Relaxed structures from a DFT study of these cases:
- an O vacancy with added N near the interface of monoclinic HfO2(001) on amorphous SiO2
- an O vacancy near the interface of monoclinic HfO2(001) on amorphous SiO2

They can include metastable forms and reference structures, such as a clean host or a free molecule. Learned potentials proposed many of the starting structures, and made any amorphous part.

A periodic cell (Hf50NO177Si39, charge +1), relaxed in r2SCAN:
267
Lattice="11.4649 0 0 0.1224 11.5557 0 0 0 26.6217" pbc="T T T"
O 0.512 4.095 0.047
O 10.475 1.845 0.092
O 2.87 8.663 0.073
O 7.92 8.857 0.109
O 3.436 11.336 0.104
O 1.18 6.745 0.205
O 6.117 4.188 0.307
O 2.762 2.312 0.514
O 9.612 5.313 0.522
O 0.576 9.313 0.501
O 7.441 0.268 0.609
O 5.462 7.033 0.731
Hf 5.668 11.417 0.662
Hf 3.552 6.799 0.899
Hf 9.979 9.03 0.958
Hf 0.76 2.246 1.211
Hf 7.731 4.513 1.238
Hf 9.107 0.807 1.389
Hf 4.694 3.213 1.383
Hf 2.382 10.103 1.548
Hf 0.113 5.6 1.572
O 3.578 4.933 1.748
Hf 6.803 8.02 1.678
O 1.165 0.321 1.774
O 8.278 2.705 1.809
O 5.819 9.752 1.892
O 10.612 7.371 2.002
O 5.444 1.464 2.371
O 10.105 10.708 2.391
O 0.888 3.787 2.538
O 7.72 6.185 2.466
O 3.259 8.355 2.569
O 10.789 1.764 2.733
O 8.592 8.687 2.727
O 6.266 4.041 2.827
O 3.813 10.969 2.811
O 1.614 6.281 2.863
O 3.515 2.875 3.226
O 10.293 5.128 3.222
O 8.112 0.573 3.276
O 1.218 9.745 3.284
O 5.858 7.598 3.496
Hf 0.183 0.015 3.645
Hf 7.113 2.307 3.675
Hf 2.593 4.64 3.696
Hf 9.476 6.984 3.701
Hf 4.801 9.362 3.757
Hf 3.943 1.074 4.02
Hf 10.838 3.371 4.14
Hf 1.743 7.946 4.139
Hf 8.637 10.322 4.085
Hf 6.289 5.707 4.168
O 1.904 0.812 4.402
O 8.83 3.043 4.51
O 4.29 5.418 4.486
O 6.619 10.051 4.465
O 11.197 7.577 4.585
O 5.838 1.327 5.049
O 10.512 10.566 5.047
O 1.28 3.656 5.099
O 8.193 5.947 5.118
O 3.619 8.27 5.186
O 11.116 1.485 5.336
O 6.573 3.802 5.387
O 8.92 8.406 5.386
O 4.342 10.735 5.392
O 2.038 6.101 5.458
O 3.56 2.061 5.889
O 8.239 11.33 5.917
O 10.472 4.412 5.952
O 1.337 8.978 5.963
O 5.93 6.612 6.069
Hf 1.562 1.75 6.273
Hf 8.459 4.051 6.333
Hf 6.252 10.991 6.297
Hf 3.901 6.371 6.391
Hf 10.818 8.646 6.355
Hf 9.862 0.436 6.7
Hf 5.279 2.768 6.701
Hf 0.738 5.081 6.79
Hf 7.694 7.351 6.766
Hf 3.072 9.674 6.77
O 2.074 11.44 7.03
O 4.307 4.545 7.133
O 6.69 9.137 7.097
O 8.95 2.255 7.157
O 11.297 6.894 7.273
O 6.176 1.063 7.695
O 1.612 3.369 7.71
O 10.826 10.302 7.654
O 8.564 5.665 7.766
O 3.959 7.958 7.822
O 0.044 1.304 7.941
O 6.996 3.628 7.994
O 4.755 10.535 8.005
O 2.419 5.931 8.125
O 9.283 8.212 8.076
O 8.742 0.088 8.509
O 4.225 2.454 8.478
O 11.105 4.719 8.609
O 1.989 9.324 8.603
O 6.665 7.068 8.691
Hf 7.846 1.882 8.934
Hf 5.676 8.804 8.884
Hf 1.026 11.149 8.879
Hf 3.287 4.191 8.987
Hf 10.212 6.537 9.086
Hf 4.695 0.646 9.309
Hf 0.063 2.893 9.333
Hf 7.166 5.203 9.395
Hf 9.286 9.879 9.389
Hf 2.467 7.582 9.494
O 2.636 0.416 9.585
O 5.102 4.924 9.783
O 7.145 9.76 9.798
O 9.568 2.397 9.893
O 0.548 7.052 9.993
O 11.207 10.144 10.185
O 1.897 3.184 10.303
O 6.545 0.981 10.395
O 8.991 5.397 10.403
O 4.492 7.859 10.505
O 0.404 1.006 10.561
O 7.305 3.413 10.569
O 2.863 5.568 10.762
O 9.701 7.927 10.75
O 4.177 1.989 10.936
N 4.768 10.671 10.94
O 8.962 10.955 11.119
O 11.135 3.891 11.198
O 2.131 8.746 11.294
Hf 2.318 1.311 11.43
Hf 4.814 5.967 11.495
O 6.767 6.093 11.452
Hf 9.13 3.511 11.642
Hf 5.91 2.407 11.824
Hf 0.116 8.143 11.789
Hf 7.024 10.525 11.835
O 3.654 11.171 11.865
Hf 10.741 11.467 11.856
Hf 1.345 4.584 11.987
Hf 3.909 9.196 12.12
O 7.464 8.687 12.221
Hf 8.429 7.013 12.327
O 4.872 4.134 12.646
O 1.468 6.703 12.718
O 11.057 9.754 12.72
O 2.482 2.992 12.821
O 9.802 1.628 12.866
O 1.035 0.491 12.999
O 7.621 2.647 12.969
O 9.151 4.858 13.133
O 10.484 6.91 13.113
O 4.02 7.269 13.074
O 5.368 1.125 13.218
O 7.779 -0.001 13.355
O 5.515 10.065 13.423
O 0.268 4.564 13.619
Si 8.401 1.419 13.748
Si 3.65 3.733 13.683
Si 2.661 6.702 13.802
O 2.932 5.134 14.026
Si 10.443 5.447 13.953
O 1.801 9.811 14.209
O 8.18 7.008 14.328
Si 5.382 11.45 14.279
Si 1.004 11.282 14.414
O 10.913 11.093 14.897
O 3.921 11.366 14.938
O 4.122 2.996 14.992
O 2.346 7.439 15.187
O 8.287 1.668 15.364
O 9.106 9.191 15.48
O 6.179 0.179 15.569
O 10.359 5.34 15.56
Si 1.76 8.888 15.583
O 1.545 0.405 15.738
Si 8.344 7.762 15.73
O 0.219 8.851 16.024
Si 10.448 9.925 15.958
Si 6.99 1.344 16.331
Si 3.039 11.248 16.269
O 6.878 7.95 16.351
Si 4.686 3.453 16.458
O 4.702 5.077 16.518
O 6.119 2.713 16.569
O 2.705 9.684 16.626
O 9.152 7.019 16.957
Si 10.305 5.895 17.084
O 10.257 10.56 17.413
O 3.578 2.998 17.533
O 0.262 6.558 17.495
O 4.667 7.62 17.522
O 3.548 0.389 17.556
Si 6.148 8.288 17.736
O 7.303 0.749 17.801
Si 4.277 6.058 17.766
O 6.331 9.874 17.918
O 2.711 5.954 18.088
O 10.041 4.773 18.258
Si 3.165 1.715 18.415
O 1.587 1.68 18.724
Si 1.298 6.382 18.727
Si 7.087 11.03 18.768
O 5.153 5.497 19.007
Si 10.126 10.629 19.022
O 6.714 7.608 19.107
O 8.538 10.602 19.382
O 10.775 0.407 19.497
O 1.464 7.749 19.561
O 4.082 1.741 19.724
Si 10.77 4.431 19.704
O 0.709 5.243 19.713
O 10.873 9.379 19.74
Si 0.443 1.492 19.869
Si 6.191 6.32 19.933
O 6.008 11.334 19.93
O 11.105 2.881 19.962
O 7.441 5.391 20.308
Si 0.817 8.943 20.422
O 1.889 10.17 20.435
Si 4.898 0.771 20.726
O 9.86 4.871 20.973
O 1.233 1.035 21.231
O 5.391 6.71 21.302
O 3.727 0.013 21.592
O 5.94 1.671 21.557
Si 8.376 5.015 21.57
Si 2.243 11.262 21.598
O 5.238 4.132 21.958
O 0.571 8.515 21.977
O 7.793 3.612 22.202
Si 6.299 2.986 22.397
Si 5.018 5.656 22.472
O 8.314 6.227 22.672
O 3.534 5.785 23.043
O 1.736 10.608 23.018
Si 0.75 9.333 23.367
O 5.989 5.861 23.753
O 6.08 2.49 23.935
O 10.773 9.808 23.912
Si 7.381 6.619 23.956
O 7.094 8.177 24.247
O 10.129 0.698 24.312
O 11.235 2.989 24.406
O 1.696 4.702 24.36
Si 3.217 5.183 24.522
O 8.275 10.413 24.486
O 3.531 1.437 24.593
O 1.316 8.397 24.567
O 10.687 5.503 24.751
Si 9.809 10.759 24.776
Si 4.806 2.443 24.904
O 4.131 3.9 24.929
Si 0.319 4.368 25.055
Si 11.082 1.614 25.192
O 8.112 6.025 25.285
Si 7.262 9.422 25.283
O 1.116 1.076 25.672
O 3.459 6.252 25.656
O 5.93 10.212 25.706
Si 9.653 6.216 25.762
Si 2.75 1.103 25.977
O 10.116 7.725 25.999
Si 1.371 8.226 26.17
O 5.202 1.845 26.383
O 9.972 10.764 26.4

A periodic cell (Hf50NO177Si39, net moment 1 μB), relaxed in r2SCAN:
267
Lattice="11.4649 0 0 0.1224 11.5557 0 0 0 26.6217" pbc="T T T"
O 0.517 4.087 0.049
O 10.483 1.836 0.096
O 2.872 8.655 0.072
O 7.927 8.845 0.106
O 3.442 11.329 0.091
O 1.178 6.736 0.201
O 6.14 4.179 0.306
O 2.768 2.305 0.51
O 9.619 5.306 0.515
O 0.578 9.309 0.503
O 7.444 0.259 0.616
O 5.46 7.027 0.732
Hf 5.669 11.411 0.683
Hf 3.551 6.793 0.917
Hf 9.984 9.021 0.968
Hf 0.768 2.237 1.218
Hf 7.748 4.499 1.246
Hf 9.113 0.794 1.399
Hf 4.713 3.206 1.389
Hf 2.392 10.1 1.546
Hf 0.12 5.591 1.578
O 3.594 4.92 1.741
Hf 6.813 8 1.679
O 1.176 0.315 1.77
O 8.296 2.693 1.811
O 5.84 9.738 1.887
O 10.62 7.361 2
O 5.46 1.453 2.369
O 10.117 10.696 2.394
O 0.899 3.779 2.537
O 7.732 6.174 2.464
O 3.272 8.352 2.558
O 10.801 1.753 2.737
O 8.603 8.676 2.723
O 6.281 4.027 2.827
O 1.64 6.275 2.843
O 3.839 10.969 2.78
O 3.531 2.867 3.224
O 10.303 5.118 3.218
O 8.126 0.565 3.28
O 1.233 9.74 3.275
O 5.872 7.588 3.493
Hf 0.197 0.009 3.654
Hf 7.13 2.3 3.69
Hf 2.607 4.631 3.699
Hf 9.483 6.977 3.711
Hf 4.819 9.357 3.75
Hf 3.958 1.063 4.024
Hf 10.851 3.363 4.15
Hf 1.758 7.939 4.136
Hf 8.651 10.311 4.098
Hf 6.304 5.696 4.176
O 1.921 0.798 4.399
O 8.845 3.035 4.512
O 4.306 5.406 4.476
O 6.635 10.043 4.457
O 11.212 7.561 4.577
O 5.855 1.321 5.049
O 10.532 10.561 5.049
O 1.298 3.649 5.092
O 8.208 5.942 5.117
O 3.632 8.262 5.163
O 11.136 1.48 5.34
O 6.591 3.792 5.388
O 2.055 6.093 5.44
O 8.935 8.402 5.377
O 4.354 10.734 5.354
O 3.579 2.05 5.89
O 10.488 4.408 5.946
O 1.348 8.98 5.936
O 8.257 11.321 5.92
O 5.942 6.599 6.058
Hf 1.58 1.74 6.283
Hf 8.472 4.049 6.347
Hf 6.259 10.983 6.298
Hf 3.917 6.363 6.394
Hf 10.835 8.632 6.355
Hf 9.878 0.431 6.718
Hf 5.296 2.756 6.721
Hf 0.761 5.069 6.79
Hf 7.691 7.356 6.786
Hf 3.092 9.663 6.753
O 2.108 11.444 7.038
O 4.332 4.533 7.126
O 6.695 9.137 7.085
O 8.97 2.254 7.159
O 11.334 6.883 7.265
O 6.198 1.048 7.705
O 1.63 3.355 7.696
O 10.853 10.287 7.66
O 8.572 5.658 7.767
O 3.983 7.964 7.78
O 4.764 10.546 7.939
O 0.073 1.287 7.951
O 7.01 3.621 7.996
O 9.328 8.195 8.042
O 2.441 5.911 8.1
O 8.778 0.092 8.509
O 4.252 2.44 8.497
O 11.114 4.702 8.595
O 1.999 9.307 8.554
O 6.662 7.066 8.677
Hf 7.86 1.877 8.947
Hf 5.671 8.845 8.919
Hf 1.081 11.137 8.897
Hf 3.307 4.186 8.993
Hf 10.232 6.524 9.082
Hf 4.709 0.61 9.336
Hf 0.089 2.887 9.342
Hf 7.161 5.213 9.405
Hf 9.371 9.858 9.365
Hf 2.482 7.574 9.481
O 2.682 0.334 9.645
O 7.332 9.613 9.73
O 5.111 4.907 9.797
O 9.585 2.395 9.896
O 0.558 7.011 9.991
O 11.281 10.115 10.213
O 1.911 3.219 10.28
O 6.554 0.986 10.408
O 8.997 5.415 10.411
O 4.463 7.784 10.4
O 0.435 0.999 10.569
O 7.316 3.41 10.571
N 5.144 10.344 10.645
O 2.875 5.576 10.747
O 9.731 7.939 10.718
O 4.177 1.887 10.97
O 9.004 10.973 11.08
O 11.141 3.89 11.199
O 2.142 8.745 11.209
O 6.768 6.116 11.439
Hf 2.303 1.271 11.534
Hf 4.805 6.025 11.486
Hf 9.131 3.508 11.644
Hf 0.146 8.206 11.749
Hf 5.894 2.41 11.844
Hf 7.103 10.472 11.754
Hf 1.353 4.623 11.949
Hf 10.758 11.497 11.864
Hf 3.937 9.387 12.019
O 3.201 11.164 12.194
Hf 8.467 6.989 12.31
O 7.549 8.681 12.274
O 4.885 4.143 12.621
O 1.471 6.758 12.678
O 11.033 9.784 12.735
O 9.739 1.659 12.837
O 2.482 3.043 12.811
O 7.581 2.721 13.001
O 4.018 7.411 13.012
O 0.828 0.653 13.116
O 9.196 4.862 13.125
O 10.497 6.939 13.101
O 7.693 0.075 13.285
O 5.255 1.247 13.31
O 5.521 10.172 13.303
O 0.32 4.612 13.616
Si 8.347 1.461 13.729
Si 3.654 3.791 13.659
Si 2.681 6.806 13.738
O 3.001 5.237 13.948
Si 10.482 5.476 13.937
O 8.171 6.965 14.324
O 1.677 9.902 14.276
Si 5.351 11.488 14.261
Si 0.916 11.371 14.489
O 4.059 3.073 15.003
O 10.846 11.124 15.012
O 3.949 11.235 15.009
O 2.326 7.51 15.137
O 8.264 1.678 15.355
O 6.182 0.171 15.546
O 10.379 5.353 15.548
O 9.037 9.181 15.485
Si 1.674 8.919 15.584
Si 8.308 7.731 15.715
O 1.559 0.484 15.764
O 0.132 8.8 16.027
Si 10.381 9.895 15.987
Si 6.965 1.344 16.313
O 6.841 7.907 16.348
Si 3.004 11.235 16.292
Si 4.656 3.471 16.459
O 6.079 2.706 16.556
O 4.7 5.094 16.554
O 2.575 9.701 16.684
O 9.12 6.997 16.952
Si 10.29 5.892 17.07
O 3.554 3.004 17.539
O 0.234 6.563 17.51
O 10.184 10.479 17.465
O 3.528 0.381 17.579
O 4.641 7.639 17.552
Si 6.136 8.285 17.735
O 7.284 0.754 17.79
Si 4.254 6.075 17.787
O 6.347 9.867 17.91
O 2.686 5.967 18.097
O 10.028 4.76 18.243
Si 3.139 1.718 18.413
O 1.56 1.685 18.725
Si 1.271 6.383 18.734
Si 7.064 11.043 18.764
O 5.112 5.517 19.044
O 6.703 7.61 19.112
Si 10.083 10.615 19.062
O 8.497 10.636 19.435
O 10.756 0.396 19.49
O 1.423 7.745 19.578
O 4.042 1.762 19.735
Si 10.75 4.423 19.691
O 0.693 5.229 19.711
O 10.824 9.379 19.811
Si 0.418 1.486 19.864
Si 6.175 6.331 19.946
O 5.958 11.345 19.904
O 11.072 2.871 19.961
O 7.42 5.388 20.304
Si 0.788 8.937 20.445
O 1.86 10.164 20.444
Si 4.865 0.782 20.718
O 9.842 4.872 20.958
O 1.204 1.031 21.231
O 5.399 6.725 21.328
O 5.918 1.673 21.549
O 3.702 0.016 21.588
Si 8.361 5.012 21.561
Si 2.219 11.262 21.599
O 5.233 4.139 21.964
O 0.571 8.499 22
O 7.783 3.606 22.191
Si 6.288 2.984 22.393
Si 5.019 5.661 22.488
O 8.304 6.224 22.662
O 1.722 10.611 23.023
O 3.535 5.79 23.056
Si 0.745 9.33 23.381
O 5.992 5.857 23.767
O 6.08 2.484 23.929
O 10.767 9.802 23.919
Si 7.384 6.62 23.957
O 7.095 8.177 24.246
O 10.13 0.693 24.317
O 11.233 2.984 24.41
O 1.704 4.684 24.362
Si 3.219 5.179 24.534
O 8.273 10.412 24.491
O 3.534 1.439 24.59
O 1.319 8.396 24.574
O 10.699 5.5 24.748
Si 9.806 10.756 24.786
Si 4.812 2.44 24.908
O 4.143 3.9 24.929
Si 0.324 4.36 25.059
Si 11.086 1.608 25.197
O 8.126 6.026 25.276
Si 7.262 9.419 25.291
O 1.122 1.067 25.662
O 3.456 6.247 25.667
O 5.931 10.209 25.714
Si 9.665 6.215 25.761
Si 2.755 1.099 25.975
O 10.125 7.723 25.996
Si 1.372 8.219 26.177
O 5.21 1.841 26.383
O 9.973 10.758 26.406

A periodic cell (Hf50NO177Si39, charge +5), relaxed in r2SCAN:
267
Lattice="11.4649 0 0 0.1224 11.5557 0 0 0 26.6217" pbc="T T T"
O 0.55 4.085 0.022
O 10.496 1.847 0.063
O 2.934 8.645 0.072
O 7.971 8.856 0.086
O 3.454 11.319 0.084
O 1.255 6.733 0.238
O 6.107 4.153 0.28
O 2.787 2.297 0.478
O 0.628 9.309 0.474
Hf 5.705 11.39 0.543
O 7.464 0.285 0.555
O 9.672 5.299 0.553
O 5.559 6.995 0.69
Hf 3.642 6.783 0.826
Hf 10.03 9.026 0.914
Hf 0.786 2.252 1.168
Hf 7.731 4.538 1.175
Hf 9.134 0.806 1.323
Hf 4.682 3.185 1.313
Hf 0.154 5.59 1.54
Hf 2.412 10.099 1.51
Hf 6.852 8.038 1.632
O 1.21 0.331 1.784
O 8.298 2.731 1.786
O 3.611 4.947 1.762
O 5.829 9.756 1.857
O 10.685 7.389 2.024
O 5.463 1.496 2.357
O 10.136 10.725 2.378
O 0.912 3.791 2.521
O 7.766 6.2 2.454
O 3.284 8.357 2.57
O 10.822 1.771 2.725
O 8.633 8.694 2.708
O 6.3 4.076 2.806
O 3.82 10.975 2.807
O 1.619 6.267 2.91
O 8.116 0.573 3.21
O 3.474 2.847 3.17
O 10.318 5.127 3.222
O 1.213 9.728 3.236
O 5.868 7.6 3.453
Hf 0.22 0.009 3.6
Hf 7.148 2.318 3.583
Hf 9.53 6.981 3.648
Hf 2.631 4.637 3.655
Hf 4.827 9.368 3.694
Hf 3.964 1.087 3.965
Hf 8.686 10.346 4.012
Hf 10.866 3.379 4.1
Hf 6.322 5.73 4.112
Hf 1.775 7.957 4.085
O 6.656 10.06 4.436
O 1.939 0.749 4.483
O 8.857 3.015 4.534
O 4.322 5.404 4.523
O 11.25 7.537 4.635
O 5.848 1.351 5.016
O 10.526 10.576 5.034
O 1.296 3.661 5.103
O 8.224 5.938 5.108
O 3.637 8.28 5.187
O 11.15 1.501 5.344
O 6.6 3.845 5.381
O 8.983 8.396 5.376
O 4.359 10.734 5.369
O 2.068 6.129 5.512
O 3.588 2.161 5.843
O 8.267 11.436 5.836
O 10.494 4.457 5.941
O 1.361 9.122 5.888
O 5.97 6.71 6.029
Hf 1.603 1.797 6.241
Hf 6.297 11.078 6.167
Hf 8.501 4.059 6.298
Hf 3.945 6.428 6.344
Hf 10.877 8.644 6.31
Hf 9.874 0.472 6.634
Hf 5.298 2.862 6.627
Hf 7.783 7.311 6.685
Hf 3.094 9.688 6.717
Hf 0.746 5.111 6.773
O 6.87 9.196 7.043
O 9.018 2.289 7.223
O 4.399 4.653 7.213
O 2.287 11.546 7.257
O 11.345 6.948 7.385
O 6.221 1.193 7.635
O 10.832 10.342 7.625
O 1.623 3.416 7.719
O 8.589 5.688 7.782
O 3.993 8.043 7.846
O 0.059 1.298 7.937
O 4.905 10.617 7.905
O 7.027 3.655 7.997
O 9.277 8.218 8.107
O 2.403 5.998 8.191
O 4.162 2.499 8.436
O 8.669 0.03 8.48
O 1.761 9.19 8.488
O 11.065 4.707 8.606
Hf 5.811 8.787 8.616
O 6.594 6.992 8.667
Hf 0.921 11.078 8.769
Hf 7.919 1.885 8.915
Hf 3.339 4.324 8.98
Hf 4.812 0.788 9.116
Hf 10.16 6.513 9.096
Hf 0.124 2.925 9.307
Hf 7.102 5.157 9.405
Hf 9.253 9.863 9.37
Hf 2.263 7.606 9.567
O 3.061 11.005 9.742
O 7.117 9.571 9.933
O 9.66 2.245 9.977
O 5.117 4.851 9.968
N 4.091 10.435 10.133
O 11.122 10.237 10.152
O 6.453 0.82 10.305
O 1.952 3.4 10.315
O 0.523 6.787 10.272
O 4.114 9.163 10.253
O 8.902 5.346 10.419
O 0.759 0.975 10.461
O 7.29 3.247 10.55
O 3.026 5.873 10.783
O 9.716 7.917 10.771
O 4.117 1.73 10.876
O 11.125 3.874 11.18
O 8.934 10.981 11.162
O 1.963 8.811 11.411
O 6.697 6.25 11.544
Hf 9.103 3.532 11.608
Hf 10.643 0.055 11.744
Hf 2.291 1.556 11.714
Hf 1.255 4.865 11.816
Hf 4.838 5.747 11.802
Hf 7.165 10.342 11.82
Hf 5.951 2.092 11.914
Hf 11.48 8.213 11.92
O 2.943 11.296 12.177
Hf 8.436 6.941 12.484
O 4.965 3.872 12.619
O 7.799 8.779 12.633
O 10.978 9.943 12.696
O 9.566 1.617 12.81
O 2.428 3.251 12.84
O 1.491 6.79 12.826
O 4.036 7.582 12.856
Hf 3.28 9.623 12.911
O 7.143 0.556 12.976
O 5.34 10.356 12.978
O 0.658 0.757 13.132
O 7.499 2.969 13.053
O 9.291 4.865 13.104
O 10.49 6.973 13.252
O 4.704 1.381 13.396
O 0.4 4.663 13.562
Si 8.189 1.637 13.701
Si 3.713 3.73 13.702
O 3.491 5.373 13.736
Si 2.82 6.839 13.706
Si 10.537 5.442 14.007
O 1.605 9.854 14.206
Si 5.199 11.554 14.155
O 8.113 6.806 14.417
Si 0.781 11.401 14.465
O 3.89 10.795 14.856
O 3.854 3.158 15.14
O 2.551 7.623 15.085
O 10.82 11.028 15.104
O 8.146 1.575 15.305
O 6.019 0.196 15.423
O 8.984 9.073 15.5
O 1.641 0.499 15.568
O 10.43 5.251 15.586
Si 1.615 8.844 15.604
Si 8.275 7.614 15.807
O 11.536 8.605 15.842
Si 10.344 9.742 16.023
Si 2.977 11.182 16.212
Si 6.84 1.303 16.303
O 6.805 7.79 16.396
O 6 2.682 16.488
Si 4.6 3.503 16.559
O 4.715 5.111 16.615
O 2.385 9.739 16.691
O 9.147 6.896 16.979
Si 10.329 5.801 17.129
O 3.635 0.43 17.324
O 0.269 6.505 17.518
O 10.297 10.237 17.517
O 4.612 7.647 17.615
O 7.186 0.684 17.733
O 3.552 3.013 17.663
Si 6.122 8.249 17.783
O 6.345 9.836 17.839
Si 4.271 6.074 17.876
O 2.702 5.923 18.125
O 10.071 4.67 18.272
Si 3.167 1.622 18.381
O 1.595 1.446 18.643
Si 1.289 6.327 18.778
Si 7.059 10.968 18.756
O 5.165 5.521 19.097
O 6.734 7.617 19.145
Si 10.113 10.508 19.106
O 8.513 10.584 19.36
O 10.776 0.308 19.46
O 1.428 7.705 19.579
O 4.073 1.548 19.676
Si 10.805 4.325 19.723
O 0.72 5.173 19.741
Si 0.468 1.367 19.834
O 11.18 2.779 19.9
O 10.814 9.302 19.917
O 5.995 11.206 19.935
Si 6.252 6.323 19.995
O 7.512 5.393 20.32
Si 0.806 8.867 20.494
O 1.881 10.089 20.464
Si 4.897 0.653 20.735
O 9.898 4.739 20.993
O 1.26 0.959 21.204
O 5.495 6.713 21.38
O 5.928 1.613 21.504
Si 8.416 4.925 21.58
Si 2.256 11.189 21.613
O 3.863 11.478 21.627
O 5.277 4.102 21.928
O 0.615 8.414 22.041
O 7.81 3.514 22.155
Si 6.309 2.922 22.344
Si 5.074 5.613 22.486
O 8.366 6.091 22.736
O 3.576 5.748 23.018
O 1.743 10.565 23.043
Si 0.787 9.275 23.395
O 6.014 5.77 23.802
O 6.079 2.432 23.886
Si 7.412 6.518 23.986
O 10.818 9.748 23.966
O 7.164 8.092 24.243
O 10.159 0.669 24.284
O 1.71 4.713 24.334
O 11.27 2.97 24.376
Si 3.242 5.145 24.481
O 8.312 10.377 24.457
O 3.532 1.391 24.551
O 1.375 8.334 24.579
O 10.696 5.477 24.748
Si 4.809 2.399 24.846
Si 9.841 10.736 24.755
O 4.125 3.85 24.922
Si 0.342 4.351 25.02
Si 11.103 1.598 25.155
Si 7.313 9.366 25.23
O 8.121 5.965 25.366
O 3.511 6.209 25.627
O 1.126 1.059 25.679
O 5.969 10.149 25.656
Si 9.681 6.179 25.773
Si 2.762 1.079 25.939
O 10.154 7.684 26.023
Si 1.433 8.201 26.169
O 5.209 1.803 26.337
O 9.99 10.769 26.394
